DFT results

Compound & Symmetry & Functional & Total magnetic moment per atom [Bohr magnetons per atom] \\
\hline
RbTaW$_{6}$S$_{14}$ & P$\bar{6}$ & r²SCAN+rVV10 & 0.00 \\
Ca$_{3}$TeSe$_{2}$ & P6$_{3}$/mmc & r²SCAN+rVV10 & 0.00 \\